Computed values

The (02$\bar{2}$1) facet of rhombohedral Ca1 O6 Rh1 Sr3 [R$\bar{3}$c, no. 167] (terminated by O (out of SrCaO$_2$), with Sr beneath, from the bulk band edges) was studied in r2SCAN meta-GGA, where its electron affinity equals 3.08 eV.

Within r2SCAN meta-GGA, the (101) surface of CuFeS2 [I-42d] (ending in S over Fe, S and Fe, from the bulk band edges) is found to have an electron affinity of 5.69 eV.

The (101) surface of Be2SnGeP4 [I-4] (ending in P over Be, from the bulk band edges) was studied in r2SCAN meta-GGA, where its electron affinity equals 4.27 eV.

Within HSE06 hybrid DFT, the (114) facet of tetragonal Cl10 K4 O1 W2 [I4/mmm, no. 139] (terminated by OCl$_2$ (out of OCl$_4$), with Cl beneath, from the bulk band edges) is found to have an electron affinity of 3.89 eV.

Within HSE06 hybrid DFT, the (10$\bar{1}$4) facet of rhombohedral Se2 Tb1 Tl1 [R$\bar{3}$m, no. 166] (Se-terminated, with TlTb beneath, from the bulk band edges) (remark: 4f levels left out) is found to have an electron affinity of 2.54 eV.

The (01$\bar{1}$2) facet of delafossite CuInO$_2$ (O-terminated, with CuIn beneath, from the bulk band edges) was studied in HSE06 hybrid DFT, where its electron affinity equals 3.91 eV.

The (110) surface of zinc-blende GeSi [F-43m] (ending in GeSi over GeSi, from the bulk band edges) was studied in r2SCAN meta-GGA, where its electron affinity equals 4.22 eV.

Within r2SCAN+U, the (01-12) surface of NiRuF6 [R-3] (ending in half a plane of F over 2 F, NiRu, 2 F, 2 F and 2 F, from the bulk band edges) is found to have an electron affinity of 6.80 eV.

The (20$\bar{1}$) facet of monoclinic Co1 Mo1 O6 Sr2 [C2/m, no. 12] (terminated by half a layer of Co, with O beneath, from the bulk band edges) was studied in r2SCAN+U, where its electron affinity equals 2.73 eV.

The (10-10) surface of 2H-CuScO2 [P63/mmc] (ending in CuO2 over 2 Sc, from the bulk band edges) was studied in HSE06 hybrid DFT, where its electron affinity equals 2.07 eV.

Within r2SCAN meta-GGA, the (01-11) surface of Ba5Nb4O15 [P-3m1] (ending in O over Ba, from the bulk band edges) is found to have an electron affinity of 0.61 eV.

The (010) facet of orthorhombic La2 O7 Zr2 [Cmc2$_1$, no. 36] (LaO-terminated, with O beneath, from the bulk band edges) was studied in r2SCAN meta-GGA, where its electron affinity equals 2.24 eV.

Within HSE06 hybrid DFT, the (001) facet of β-GeSe$_2$ (terminated by 3 Se, with 2 Se beneath, from the bulk band edges) is found to have an electron affinity of 3.86 eV.

The (0001) surface of LiNbO3-type ZnSnO3 [R3c] (ending in half a plane of Sn over Zn, from the bulk band edges) was studied in HSE06 hybrid DFT, where its electron affinity equals 4.27 eV.

The (001) surface of Cd2GeP4 [Pnma] (ending in 2 P over 2 Cd, from the bulk band edges) was studied in r2SCAN meta-GGA, where its electron affinity equals 4.05 eV.

Within r2SCAN meta-GGA, the (100) facet of monoclinic O5 Sr1 Ti2 [C2, no. 5] (O-terminated, with Sr beneath, from the bulk band edges) is found to have an electron affinity of 4.24 eV.

The (110) facet of α-PbO2-type MgF$_2$ (F-terminated, with Mg beneath, from the bulk band edges) was studied in r2SCAN meta-GGA, where its electron affinity equals 1.47 eV.

The (101) facet of orthorhombic In1 S3 Sb1 [Pnma, no. 62] (Sb-terminated, with S and S beneath, from the bulk band edges) was studied in r2SCAN+rVV10, where its electron affinity equals 3.39 eV.

The (10$\bar{1}$) facet of monoclinic CaSi$_2$O$_5$ (terminated by half a layer of SiO$_2$, with O beneath, from the bulk band edges) was studied in r2SCAN meta-GGA, where its electron affinity equals 1.18 eV.

Within HSE06 hybrid DFT, the (100) surface of C12H14O16Zn3 [P-1] (ending in ZnO over H, from the bulk band edges) is found to have an electron affinity of 1.45 eV.

The (001) surface of Ag2HgSiTe2Se2 [C2] (ending in half a plane of Hg over Te, from the bulk band edges) was studied in HSE06 hybrid DFT, where its electron affinity equals 4.40 eV.

Within r2SCAN+rVV10, the (0001) surface of Tl2SnAs2S6 [P-3] (ending in Tl over 3 S, from the bulk band edges) is found to have an electron affinity of 3.95 eV.

The (001) facet of monoclinic Au1 In5 Te8 [C2, no. 5] (Te-terminated, with AuIn beneath, from the bulk band edges) was studied in HSE06 hybrid DFT, where its electron affinity equals 4.85 eV.

Within r2SCAN meta-GGA, the (111) facet of orthorhombic Ga1 S6 Y3 [Cmc2$_1$, no. 36] (GaS-terminated, with S beneath, from the bulk band edges) is found to have an electron affinity of 3.45 eV.

The (310) facet of orthorhombic Cu2 Ga1 O7 Sr2 Y1 [Ima2, no. 46] (Cu-terminated, with SrO$_2$ beneath, from the bulk band edges) was studied in r2SCAN meta-GGA, where its electron affinity equals 4.47 eV.

The (001) surface of K3FeO3 [C2/m] (ending in half a plane of K over K, from the bulk band edges) was studied in HSE06 hybrid DFT (remark: The ionisation energy lies outside the usual range, so it may be wrong), where its electron affinity equals -1.30 eV.

Within HSE06 hybrid DFT, the (11-20) trigonal KNaTeO3·3H2O surface [P31c] (outermost layer H, subsurface O (out of O3H), H, O (out of OH) and H, from the bulk band edges) is found to have an electron affinity of 0.77 eV.

The (110) surface of BaLa2PtO5 [P4/mbm] (ending in La over half a plane of Ba2O2 and 2 O, from the bulk band edges) was studied in r2SCAN meta-GGA (remark: The ionisation energy lies outside the usual range, so it may be wrong), where its electron affinity equals -1.11 eV.

The (112) facet of tetragonal Bi1 F1 Se2 Sr1 [P4/nmm, no. 129] (SrSe-terminated, with Bi beneath, from the bulk band edges) was studied in HSE06 hybrid DFT, where its electron affinity equals 3.86 eV.

The (110) surface of rock-salt BaTe [Fm-3m] (ending in BaTe over BaTe, from the bulk band edges) was studied in r2SCAN+rVV10, where its electron affinity equals 2.70 eV. Measurements on BaTe (cubic, Fm-3m) find an electron affinity of 1.43 eV (298 K).

The (001) facet of monoclinic Eu1 K1 O3 Pd1 [C2/m, no. 12] (K-terminated, with O beneath, from the bulk band edges) was studied in r2SCAN meta-GGA, where its electron affinity equals 2.25 eV.

The (110) surface of Zn3BeS4 [P-43m] (ending in ZnBeS2 over S, from the bulk band edges) was studied in r2SCAN meta-GGA, where its electron affinity equals 3.09 eV.